Calculated properties

According to DFT-r2SCAN, the (100) facet of WTiO4 (I-4m2) (5.8 Å thick) has an average DOS within approximately ±0.2 eV of the Fermi level of 0.296 states/eV per atom. At the DFT-HSE06 level, the (110) surface of Cu4OSe (P-43m) (9.9 Å film) shows an ionization energy of 5.9 eV.